Computed values

According to scalar-relativistic r2SCAN, a pair of neutral Se and Os atoms in vacuum (lowest electronic state found, head-on collision, by centre-of-mass energy) (remark: not checked against measurements) has a minimum approach distance at an energy of 300 eV of 0.916 angstrom, a minimum approach distance at an energy of 1000 eV of 0.679 angstrom and a minimum approach distance at an energy of 3000 eV of 0.503 angstrom. According to r2SCAN-D4//ωB97X-D3(BJ), the gas-phase dissociative electron attachment e⁻ + SiMeF2 → SiMeF + F⁻ (remark: not checked against measurements) has a thermodynamic threshold (T = 0 K) of 2.18 eV. At the B2GP-PLYP-D3(BJ)//ωB97X-D3(BJ) level, the gas-phase ion-pair formation e⁻ + Ni(EtCp)(OH) → Ni(EtCp)⁺ + OH⁻ + e⁻ (remark: not checked against measurements; a ground state's spin is unsure) shows a thermodynamic threshold (T = 0 K) of 9.01 eV. According to rev-vdW-DF2, the reaction Al(hfac)(CH3)* → Al(hfac)* + CH3* on Ru(0001) (hfac: hexafluoroacetylacetonate) has a dTS(Al-C), breaking bond of 2.46 angstrom, a ν_imag of the transition state (magnitude, slab frozen) of 205 cm^-1, a net adsorbate charge at the transition state from Bader analysis of -0.29 e and an E_ZPE(TS) − E_ZPE(IS) of -0.05 eV. According to CCSD(T)//PBE0-D3(BJ), the gas-phase reaction InCpMe2 → InMe2 + Cp (remark: not checked against measurements) has a DH_298 (bond dissociation enthalpy) of 259.9 kJ/mol. According to r2SCAN on r2SCAN+rVV10 geometries, an I atom (in HI2Si; bonded to Si; one of 2 alike) of reacted SiH2I2 (split into HI2Si (on O) and H (on Si)) on dried amorphous SiO2, with strained, exposed Si and 1.4 free OH per nm² (coverage 0.69 per nm²) (remark: one small patch, and a learned potential made the glass; the surface is metastable, as it has a lower form; other products may be lower) has a ground-state q_Bader(I) of -0.56 e, a Bader atomic charge q(I) in the core-hole final state, hole charge counted of 0.13 e and a Bader electrons gained by the adsorbate upon core-hole creation (overestimates the charge transfer) of 0.10. According to r2SCAN + one-dimensional multiphonon theory with HSE06 coupling, a complex of a F-on-N substitution and the Ga vacancy (F_{N}–V_{Ga}) in wurtzite GaN in P63mc (net spin 1 μB at charge 0 and 0 μB at charge -1) (remark: from an extrapolated curve; other routes probably dominate; such values missed their lab check badly, and real capture can be far faster) has a direct multiphonon hole capture cross-section at 300 K, charge state -1 of 5.5e-17 cm². According to optB88-vdW//rev-vdW-DF2, the reaction CHNH* → HCN* + H* on Al-terminated γ-TiAl(110) (remark: the same calculation in rev-vdW-DF2 missed its lab check) has a reaction barrier measured from the adsorbed reactant of 0.45 eV.